DFT results

We ran rev-vdW-DF2 on the reaction Ta(CH3)3Cl2* → Ta(CH3)3Cl* + Cl* on Si-terminated TaSi2(10-12) precovered with 6.5 I per nm² (1.53 nm² cell) (remark: the saddle has no imaginary mode on a rigid slab; the surface itself rearranges; the layer rearranges into a higher form than its reference, and a lower one may exist; the search may have missed a lower arrangement of the layer; the saddle is mainly another motion than the bond's breaking) and found that its Ta-Cl bond length in the transition state (breaking bond) is 2.66 angstrom, its Bader charge on the adsorbate in the transition state (net) is -0.11 e and its ZPE difference between transition state and initial state is 0.04 eV.